DFT results

CsCl-type iron monoaluminide (110) surface, 8.0 Å film
functional: PW91
near-Fermi-level density of states (DOS, window half-width ≈ 0.2 eV): 0.926 states/eV per atom
spin polarisation near the Fermi level: -55.19 %
maximum local spin moment: 1.909 Bohr magnetons